DFT results

| Compound | Symmetry | Functional | Remark | Result |
|---|---|---|---|---|
| GdV₂O₄ | I4₁/amd | PBEsol+DMFT | not the ground state | largest local d moment surviving at long times in the paramagnet 2.249 Bohr magnetons; maximum instantaneous local moment of a d shell 2.494 Bohr magnetons |
| Ta₃B₂ | P4/mbm | r2SCAN meta-GGA | - | N(E) within ~0.2 eV of E_F 0.257 states/eV per atom |